Calculated properties

r²SCAN+SOC run on monoclinic Hf3TiMo2C4N2 (space group C2, monoclinic) finished: DOS within ~0.4 eV of EF = 0.335 states/eV per atom
SOGGA run on Sc4Ru3Co (space group Fmmm) finished: DOS within ~0.4 eV of EF = 0.941 states/eV per atom
r2SCAN meta-GGA run on AlTe (space group Fm-3m) finished: DOS within ~0.4 eV of EF = 0.411 states/eV per atom
HSE06 hybrid DFT run on monoclinic La8Al2Sb2Se3S (space group C2/m, monoclinic) finished: DOS within ~0.4 eV of EF = 0.365 states/eV per atom, energy relative to the composition-weighted average of La4AlSbSe2 and La4AlSbS2 in their P2/m forms = 1.047 meV atom⁻¹
rev-vdW-DF2 run on Ba3SbO6 (space group R-3), Bi substituting for Sb, 1 in 4 finished: DOS within ~0.4 eV of EF = 0.929 states/eV per atom
HISS run on D019 WIr3 (space group P63/mmc) finished: DOS within ~0.4 eV of EF = 0.412 states/eV per atom
HISS run on rhombohedral Zr2AlC (space group R-3m, rhombohedral), neutral Zr on the Al site (Zr_Al), supercell of 28 atoms finished: DOS within ~0.4 eV of EF = 0.379 states/eV per atom
HSE06 hybrid DFT run on cubic Ca2AuAg (space group Fm-3m, cubic), neutral Ag vacancy (V_Ag), supercell of 32 atoms finished: DOS within ~0.4 eV of EF = 0.543 states/eV per atom
r2SCAN meta-GGA run on Fe3Co2 (space group I4/mmm), neutral Co-on-Fe antisite (next to 8 Co), 25-atom cell finished: DOS within ~0.4 eV of EF = 0.493 states/eV per atom, spin polarization P close to the Fermi level = -47.93 %, cell spin magnetic moment = 60.59 Bohr magnetons, maximum local spin moment = 3.054 Bohr magnetons
DFT (PBEsol) run on trigonal Pd6S (space group P-31c, trigonal), Ni-for-Pd substitution (Ni_Pd), on 1 of 36 sublattice sites finished: DOS within ~0.4 eV of EF = 0.683 states/eV per atom
rVV10 run on monoclinic HfSeTe (space group Pm, monoclinic) finished: DOS within ~0.4 eV of EF = 0.197 states/eV per atom
r²SCAN+rVV10 run on trigonal TaGe2 (space group P3212, trigonal), Co-for-Ge substitution (Co_Ge), on 1 of 18 sublattice sites finished: DOS within ~0.4 eV of EF = 0.311 states/eV per atom, spin polarization P close to the Fermi level = -9.10 %, cell spin magnetic moment = 1.746 Bohr magnetons, maximum local spin moment = 1.717 Bohr magnetons
HSE06 hybrid DFT run on pyrite-type IrO2 finished: DOS within ~0.4 eV of EF = 0.533 states/eV per atom
SOGGA run on orthorhombic Ba5Ga2Sb (space group Fmmm, orthorhombic), K-for-Ba substitution (K_Ba) (4-fold site), on 1 of 20 sublattice sites finished: DOS within ~0.4 eV of EF = 0.964 states/eV per atom
HSE06 hybrid DFT run on rhombohedral ZrTi2VN4 (space group R-3m, rhombohedral), C-for-N substitution (C_N) (next to 3 Ti and 3 Zr), on 1 of 16 sublattice sites finished: DOS within ~0.4 eV of EF = 0.285 states/eV per atom
r²SCAN+SOC run on tetragonal Hf3ZrRh2 (space group P4mm, tetragonal), W-for-Zr substitution (W_Zr), on 1 of 4 sublattice sites finished: DOS within ~0.4 eV of EF = 0.658 states/eV per atom
r2SCAN meta-GGA run on cubic Ag7In (space group Fm-3m, cubic), Mg-for-In substitution (Mg_In), on 1 of 4 sublattice sites finished: DOS within ~0.4 eV of EF = 0.252 states/eV per atom
r2SCAN meta-GGA run on tetragonal Rh2PdCu9 (space group P4/mmm, tetragonal) finished: DOS within ~0.4 eV of EF = 0.669 states/eV per atom
rMS-RPBEl run on cubic MgZrAuAg (space group F-43m, cubic), Ta-for-Zr substitution (Ta_Zr), on 1 of 8 sublattice sites finished: DOS within ~0.4 eV of EF = 0.441 states/eV per atom
WC run on orthorhombic Fe2Pt3Ni3 (space group F222, orthorhombic), neutral Ni on the Pt site (Ni_Pt) (next to 4 Fe, 4 Ni and 4 Pt), supercell of 32 atoms finished: DOS within ~0.4 eV of EF = 0.900 states/eV per atom, spin polarization P close to the Fermi level = -56.01 %, cell spin magnetic moment = 38.4 Bohr magnetons, maximum local spin moment = 3.082 Bohr magnetons
r²SCAN+SOC run on hexagonal Sc2HfB6 (space group P6/mmm, hexagonal), neutral Hf on the Sc site (Hf_Sc), supercell of 27 atoms finished: DOS within ~0.4 eV of EF = 0.215 states/eV per atom
r2SCAN meta-GGA run on Nb2VW (space group P4/mmm), Fe substituting for V, 1 in 8 (remark: not the ground state; doubtful) finished: DOS within ~0.4 eV of EF = 1.098 states/eV per atom
r²SCAN+rVV10 run on tetragonal Ir3Si (space group I4/mcm, tetragonal), Pb-for-Si substitution (Pb_Si), on 1 of 8 sublattice sites finished: DOS within ~0.4 eV of EF = 0.548 states/eV per atom
DFT (PBEsol) run on CaRuFeSi2 (space group I-4m2), neutral Si vacancy, 25-atom cell (remark: doubtful: the cells may be in different spin or electronic states, so their differences needn't come from the stated change) finished: DOS within ~0.4 eV of EF = 0.685 states/eV per atom